DFT results

| Crystal | Case | Functional | Remark | Enthalpy at 298 K relative to the separated reactants [kJ/mol] |
|---|---|---|---|---|
| the reactant complex of the gas-phase reaction Hf(CH3O)(MeCp)2(CH3) + Si(OH)(NH2)3 → Hf(OSi(NH2)3)(CH3O)(MeCp)(CH3) + MeCpH | singlet; second reactant: a molecular model of a silanol on nitride; surface modeled: silicon nitride; MeCpH: 1-methylcyclopentadiene | PBE0-D3(BJ)//ωB97X-D3(BJ) | not checked against measurements | -36.8 |
| post-reaction complex of the ligand exchange TiCl4 + AlH3 → TiHCl3 + AlH2Cl in the gas phase | singlet | PW6B95-D3(BJ)//ωB97X-D3(BJ) | not checked against measurements | -92.3 |
| intermediate of the gas-phase silylation RhCp(CO)2 + SiH4 → Rh(SiH3)(CO)2 + CpH | singlet, whose only reacting bonds are the old Rh-C and the new Rh-Si | r2SCAN-D4//ωB97X-D3(BJ) | not checked against measurements | 55.4 |
| product complex of the gas-phase silylation Ru(Me-amd)2(CO)2 + Si2H6 → Ru(Me-amd)(SiH3)(CO)2 + SiH3N(C(CH3)(NCH3))(CH3) | singlet; Me-amd: N,N'-dimethylacetamidinate | PW6B95-D3(BJ)//ωB97X-D3(BJ) | not checked against measurements | -106.7 |